Calculated properties

crystal	system	theory	remark	Rh 3d5/2 core-level binding energy (CLBE, Fermi-level reference, aligned to one measured peak) [eV]	Rh 3d5/2 core-level shift with respect to the substrate line [eV]
bare (111)-oriented rhodium surface	surface Rh atom (bonded to 9 Rh, and to N of the adsorbate; 0.3 Å above the adsorbate-free surface's top heavy atom; one of 3 alike) beside intact adsorbed ZrCp(NMe2)3, coverage = 1.01/nm2	RPBE ΔSCF on r2SCAN+rVV10 geometries	its lab check passed, but had no case like this	307.15	-0.07